* Ni diffusion along the Σ7 (321)[-111] symmetric tilt grain boundary in bcc W: RPBE (remark: the same calculation in r2SCAN missed its lab check) segregation energy from its most stable site in bulk W (negative if bound) -1.23 eV